Simulation summary

## TiGe (P213)
PBEsol+DMFT results
max. long-lived d moment (PM state): 0.196 Bohr magnetons
instantaneous d-shell moment (maximum over sites): 1.642 Bohr magnetons
quasi-particle mass in units of the bare band mass: 1.171

## Cu2Zn2SSe3 (Cmmm)
PBEsol+DMFT results
max. long-lived d moment (PM state): 0.020 Bohr magnetons
instantaneous d-shell moment (maximum over sites): 0.452 Bohr magnetons
quasi-particle mass in units of the bare band mass: 1.011